First-principles data

At the DFT-r2SCAN level, Y2Zn2GeSi (Pmmn) shows a minimum Zn–Si interatomic distance of 2.34 Å, a minimum Zn–Ge interatomic distance of 2.39 Å and a minimum Y–Zn interatomic distance of 3.09 Å.
According to DFT-r2SCAN, Pt2 Sc1 Sr1 (P4/mmm, #123) has a plasma frequency of 5.59 eV, a root mean square (RMS) electron velocity on the Fermi surface of 7.06 ×10⁵ m/s, a figure of merit ρ0λ of 11.8 ×10⁻¹⁶ Ω m², an ωp,min of 5.31 eV, a Drude plasma energy (maximum over directions) of 5.72 eV and a product of bulk resistivity and mean free path (ρ0λ) along the optimal axis of 11.7 ×10⁻¹⁶ Ω m².
At the DFT-r2SCAN level, Ti2NiN (Cmcm) shows a main component Vzz of the EFG tensor at Ni of -2.03 ×10²¹ V/m², an EFG asymmetry parameter η at the Ni site of 0.63, an absolute value of eQV_zz/h at the nickel nucleus of 7.96 MHz, a highest Ni NQR frequency of 4.24 MHz, a main component Vzz of the EFG tensor at N of -0.22 ×10²¹ V/m² and an EFG asymmetry parameter η at the N site of 0.07.
According to DFT-r2SCAN, copper(I) hexafluoroarsenate (Fm-3m, #225) has a main component Vzz of the EFG tensor at Cu of 0.00 ×10²¹ V/m², a main component Vzz of the EFG tensor at As of 0.00 ×10²¹ V/m², a main component Vzz of the EFG tensor at F of 21.8 ×10²¹ V/m² and an EFG asymmetry parameter η at the F site of 0.00.
According to r2SCAN+rVV10 shifted to the HSE06 gap, Ag1 Au1 Br2 Cs4 (I4/mmm, #139) has a theoretical E_onset − Eg of 0.01 eV, an optical absorption edge at 10 μm⁻¹ (direct transitions only) of 2.74 eV, a 589 nm absorption coefficient due to k-conserving transitions of 7.0 per μm and a photovoltaic efficiency limit of a 0.5 μm film from direct optical transitions of 25.4 %.
At the r2SCAN+U level, F4 Mn1 Zn1 (C2/c, #15) shows a mean atomic volume of 11.6 Å³ per atom.
According to r2SCAN + spin-orbit coupling, HfIrCuSn (F-43m) has a valence-band spin splitting of 52 meV and a conduction-band spin splitting of 0.00 meV.
According to r2SCAN+rVV10, F8 Sb2 Zn1 (C2/m, #12) has an occupation n_2p per F atom of 5.6 and an occupied F 2p band centre relative to the VBM of -3.69 eV.
At the r2SCAN+rVV10 level, Sr2ScSb2 (Ibam) shows a mean net atomic charge of Sr from Bader analysis of 1.40 e, a mean net atomic charge of Sc from Bader analysis of 1.27 e and a mean net atomic charge of Sb from Bader analysis of -2.03 e.
At the r2SCAN + spin-orbit coupling level, C₂₆H₃₂N₂O₁₃ (C2, #5) shows a valence-band spin splitting of 0.00 meV and a conduction-band spin splitting of 0.00 meV.
According to DFT-r2SCAN, TaCuGa (Amm2) has an imaginary dielectric function ε2 (interband only) at 0.5 eV of 60, an imaginary dielectric function ε2 (interband only) at 0.75 eV of 47, an imaginary dielectric function ε2 (interband only) at 1 eV of 45, an imaginary dielectric function ε2 (interband only) at 1.25 eV of 46, an imaginary dielectric function ε2 (interband only) at 1.5 eV of 34 and an imaginary dielectric function ε2 (interband only) at 2 eV of 21.
At the DFT-r2SCAN level, As2 Ba1 Pd2 Pt1 (I4/mmm, #139) shows an occupation n_4s per As atom of 1.6, a DOS-weighted average of E − EF over occupied As 4s states of -11.94 eV, an occupation n_4p per As atom of 3.7 and a DOS-weighted average of E − EF over occupied As 4p states of -4.07 eV.